fcc Cu Σ7 (321)[-111] symmetrical tilt boundary containing Mn, Cu-site substitution at the site of greatest compression, GB area per solute 0.96 nm²
functional: r²SCAN
remark: this method missed its lab check
segregation energy from a substitutional site in bulk Cu (negative if bound): 0.26 eV